EuCuSb (space group P63/mmc), Pb substituting for Sb, 1 in 8
functional: DFT-r2SCAN
remark: doubtful
density of states within about 0.4 eV of the Fermi level: 2.325 states/eV per atom

ScNbSi (space group #129), neutral vacancy on the scandium sublattice (V_Sc), 24-atom cell
functional: DFT-PBEsol
density of states within about 0.4 eV of the Fermi level: 0.738 states/eV per atom

PtGaSi (space group #129), neutral platinum-on-silicon antisite defect (Pt_Si), 24-atom cell
functional: MS0
density of states within about 0.4 eV of the Fermi level: 0.366 states/eV per atom

TiTa2B4 (space group #71), tungsten at the tantalum position (W_Ta), 1 in 10
functional: DFT-r2SCAN
density of states within about 0.4 eV of the Fermi level: 0.206 states/eV per atom